First-principles data

TaV₃CN₃ in P4mm, cell parameters taken from TaNb₃CN₃
functional: DFT (r2SCAN)
remark: doubtful
density of states within about 0.2 eV of the Fermi level: 0.451 states/eV per atom
spin polarisation near the Fermi level: 18.08 %
largest spin moment on one atom: 1.715 μB